Calculations on a two-dimensional crystal of ordered MoS1.5Te0.5 with GLLB-SC yield a harmonic average of the effective mass of holes over crystal directions of 1.514 m_0.

Calculations on rhombohedral ordered Mg0.5Cd0.5Ge0.5Si0.5O3 in R3, No. 146 (+3% biaxial strain parallel to (0001)) with DFT-r2SCAN yield a harmonic average of the effective mass of holes over crystal directions of 2.154 m_0, an energy relative to the unstrained structure of 25.43 meV per atom and an average in-plane stress (tensile positive) of 13.35 GPa.

Calculations on rhombohedral ScBiAl2O6 in R32, No. 155 with DFT-PBEsol yield a harmonic average of the effective mass of holes over crystal directions of 1.202 m_0.

With TPSS, we obtain for rock-salt SrS in Fm-3m (at 3 GPa) a harmonic average of the effective mass of holes over crystal directions of 0.521 m_0.

Calculations on tetragonal InGa2N3 in I-4m2, No. 119 (+1% uniaxial strain parallel to [001]) with DFT-PBEsol yield a harmonic average of the effective mass of holes over crystal directions of 0.202 m_0, an energy relative to the unstrained structure of 0.517 meV per atom and a tension-positive uniaxial stress of 1.395 GPa.

Calculations on nitratine (NaNO3) in R-3c with DFT-PBEsol (remark: doubtful) yield a harmonic average of the effective mass of holes over crystal directions of 6.740 m_0.

With DFT (LDA), we obtain for a two-dimensional crystal of ordered GaTe0.25Se0.25S0.5 a harmonic average of the effective mass of holes over crystal directions of 0.193 m_0.

Calculations on monoclinic K2BiSbS4 in C2/m, No. 12 with DFT-PBEsol (remark: doubtful) yield a harmonic average of the effective mass of holes over crystal directions of 2.056 m_0.

Calculations on GeSn3O4 in Cm with DFT-PBE yield a harmonic average of the effective mass of holes over crystal directions of 0.913 m_0.

Calculations on rhombohedral Pb4GeSeTe4 in R3m, No. 160 (-0.8% biaxial strain parallel to (0001)) with DFT-PBEsol yield a harmonic average of the effective mass of holes over crystal directions of 0.189 m_0, an energy relative to the unstrained structure of 0.914 meV per atom and an average in-plane stress (tensile positive) of -0.552 GPa.

With DFT-PBEsol, we obtain for tetragonal Cs2NiO2 in I4/mmm, No. 139 (-0.8% biaxial strain parallel to (001)) (remark: doubtful) a harmonic average of the effective mass of holes over crystal directions of 2.666 m_0.

With DFT-PBE, we obtain for cubic ordered LiTa0.5Nb0.5O3 in Fm-3m, No. 225 (remark: doubtful) a harmonic average of the effective mass of holes over crystal directions of 1.676 m_0.